First-principles data

At the HSE06 level, Tc on C's site in C (Fd-3m) (charge 0, spin 1/2, about D2d symmetry, nucleus: Tc with 12 C at 1.83 to 2.59 Å, part of the defect and with the most spin) (remark: transition-metal guests' couplings missed their lab check; the orbital term is left out, and may be large) shows an isotropic hyperfine coupling constant a_iso of ⁹⁹Tc of -197 MHz and a ⁹⁹Tc dipolar hyperfine constant b (A∥ = a + 2b) of 116 MHz.